We ran PET-OMAD-S (machine-learned potential) on rock salt zirconium(III) nitride (Fm-3m) (uniaxial strain ∥ [111]: +3%, transverse dimensions constant) and found that its energy relative to the unstrained cell is 11.37 meV/atom and its uniaxial stress, positive in tension is 10.40 GPa.
We ran WC on AgCu5 (P4/mmm) (uniaxially strained by -1.5% along [110]) (remark: doubtful: the k-mesh, or the interpolation on it, may be too coarse) and found that its energy relative to the unstrained cell is 1.096 meV/atom and its uniaxial stress, positive in tension is -1.204 GPa.
When post-perovskite MgGeO3 (Cmcm) (+2.25% uniaxial strain along [010]) is calculated with optB88-vdW, the energy relative to the unstrained cell is 4.214 meV/atom and the uniaxial stress, positive in tension is 6.677 GPa.
When antiperovskite Ca3SnO (Pm-3m) (+0.75% biaxial strain in the (111) plane) is calculated with optB88-vdW, the energy relative to the unstrained cell is 0.991 meV/atom and the mean in-plane stress, positive in tension is 1.051 GPa.
When zinc monoxide (F-43m) (uniaxially strained by +3% along [001]) is calculated with TM, the energy relative to the unstrained cell is 1.595 meV/atom and the uniaxial stress, positive in tension is 1.660 GPa.
We ran rVV10 on ZrSn2S5Se (P3m1) (biaxially strained by +1.6% in the (0001) plane) and found that its energy relative to the unstrained cell is 4.982 meV/atom and its mean in-plane stress, positive in tension is 2.026 GPa.
When Li3YSc2S3Te3 (P31m) (biaxially strained by +0.8% in the (10-10) plane) is calculated with GGA-PBEsol, the energy relative to the unstrained cell is 0.786 meV/atom and the mean in-plane stress, positive in tension is 0.651 GPa.
When beta-PbO2 (P42/mnm) (+2.4% biaxial strain in the (100) plane) is calculated with PET-OMAD-S (machine-learned potential), the energy relative to the unstrained cell is 6.393 meV/atom and the mean in-plane stress, positive in tension is 3.130 GPa.
We ran GGA-PBEsol on orthorhombic dicadmium stannate (uniaxially strained by +2.25% along [001]) and found that its energy relative to the unstrained cell is 3.778 meV/atom and its uniaxial stress, positive in tension is 4.205 GPa.
We ran GGA-PBEsol on AgCuCdSiSe4 (I-4) (uniaxially strained by +2.4% along [110]) and found that its energy relative to the unstrained cell is 2.406 meV/atom and its uniaxial stress, positive in tension is 1.391 GPa.
When Cd4SSe2Te (R3m) (biaxially strained by -1% in the (10-10) plane) is calculated with BEEF-vdW, the energy relative to the unstrained cell is 1.409 meV/atom and the mean in-plane stress, positive in tension is -0.600 GPa.
We ran LDA on carbon (Fd-3m) (biaxially strained by -3% in the (110) plane) and found that its energy relative to the unstrained cell is 42.70 meV/atom and its mean in-plane stress, positive in tension is -43.67 GPa.
When zinc blende indium monoantimonide (uniaxially strained by +1.2% along [110]) is calculated with r²SCAN, the energy relative to the unstrained cell is 0.832 meV/atom and the uniaxial stress, positive in tension is 0.654 GPa.
We ran GGA-PBEsol on Sc2InAlN4 (Cmmm) (-3% biaxial strain in the (100) plane) and found that its energy relative to the unstrained cell is 30.46 meV/atom and its mean in-plane stress, positive in tension is -15.38 GPa.
We ran PET-OMAD-S (machine-learned potential) on Si4C3Ge (I-42m) (uniaxially strained by -0.8% along [001]) and found that its energy relative to the unstrained cell is 0.495 meV/atom and its uniaxial stress, positive in tension is -1.603 GPa.
We ran r2SCAN+D3(BJ) on hafnium triselenide (P2_1/m) ((001) plane strained biaxially by -1.5%, remaining dimensions unchanged) and found that its energy relative to the unstrained cell is 4.858 meV/atom and its mean in-plane stress, positive in tension is -2.273 GPa.
When K2NaLiSSe (Pmm2) (biaxially strained by -1% in the (100) plane) is calculated with r²SCAN, the energy relative to the unstrained cell is 0.851 meV/atom and the mean in-plane stress, positive in tension is -0.551 GPa.
We ran optB86b-vdW on PdSe2 (Pa-3) (+1.5% biaxial strain in the (001) plane) and found that its energy relative to the unstrained cell is 2.501 meV/atom and its mean in-plane stress, positive in tension is 1.470 GPa.
We ran MACE-MPA-0 (machine-learned potential) on Mg2CdHgSe4 (Pm) (biaxially strained by +0.5% in the (100) plane) and found that its energy relative to the unstrained cell is 0.248 meV/atom and its mean in-plane stress, positive in tension is 0.263 GPa.
We ran GGA-PBEsol on titanite-type CaGe2O5 (C2/c) (biaxially strained by -1% in the (001) plane) and found that its energy relative to the unstrained cell is 1.821 meV/atom and its mean in-plane stress, positive in tension is -2.589 GPa.
We ran PET-MAD-S 1.6 (machine-learned potential) on Ca2RuIrGaSi (Pmm2) (+6.75% [010]/[100] shear strain) and found that its energy relative to the unstrained cell is 21.63 meV/atom and its shear stress is 4.966 GPa.
We ran MACE-MPA-0 (machine-learned potential) on LuZnPO (R-3m) (uniaxially strained by -2.4% along [1-100]) and found that its energy relative to the unstrained cell is 4.447 meV/atom and its uniaxial stress, positive in tension is -3.715 GPa.
We ran AM05 on Sr2Ca2Bi2S (I4/mmm) (uniaxially strained by -4.5% along [001]) and found that its energy relative to the unstrained cell is 18.97 meV/atom and its uniaxial stress, positive in tension is -4.247 GPa.
We ran r²SCAN on Ba3P2O2Se6 (P-3m1) (biaxially strained by -1.5% in the (0001) plane) and found that its energy relative to the unstrained cell is 2.075 meV/atom and its mean in-plane stress, positive in tension is -0.816 GPa.
We ran PET-OMat-S+D3(BJ) (machine-learned potential) on CdMgSSe (R3m) (-0.75% biaxial strain in the (0001) plane) and found that its energy relative to the unstrained cell is 0.784 meV/atom and its mean in-plane stress, positive in tension is -0.661 GPa.
We ran r2SCAN+D3(BJ)-ATM on NiAs-type magnesium telluride (P6_3/mmc) (+4.5% [1-100]/[11-20] shear strain) and found that its energy relative to the unstrained cell is 4.131 meV/atom and its shear stress is 1.137 GPa.
When MgHg3S2Te2 (R3m) (biaxially strained by -2% in the (0001) plane) is calculated with MACE-MPA-0 (machine-learned potential), the energy relative to the unstrained cell is 6.332 meV/atom and the mean in-plane stress, positive in tension is -1.621 GPa.
We ran vdW-DF2 on AcSBr (P4/nmm) (uniaxially strained by -2.4% along [001]) and found that its energy relative to the unstrained cell is 4.527 meV/atom and its uniaxial stress, positive in tension is -1.710 GPa.
We ran r2SCAN+D3(BJ)-ATM on Y2AlN3 (Immm) (+2.4% biaxial strain in the (010) plane, other dimensions held) and found that its energy relative to the unstrained cell is 19.91 meV/atom and its mean in-plane stress, positive in tension is 9.736 GPa.
We ran CHGNet 0.3.0+D3(BJ) (machine-learned potential) on Sr2CoZnO2Se2 (P3m1) (uniaxially strained by -0.5% along [11-20]) (remark: not the ground state) and found that its energy relative to the unstrained cell is 0.065 meV/atom and its uniaxial stress, positive in tension is -0.200 GPa.
When bismuth oxyselenide (I4/mmm) (+2.4% [100]/[001] shear strain) is calculated with GGA-PBEsol, the energy relative to the unstrained cell is 0.648 meV/atom and the shear stress is 0.475 GPa.
We ran GGA-PBEsol on YAlF6 (Fm-3m) (biaxially strained by +1.5% in the (001) plane) and found that its energy relative to the unstrained cell is 5.553 meV/atom and its mean in-plane stress, positive in tension is 3.669 GPa.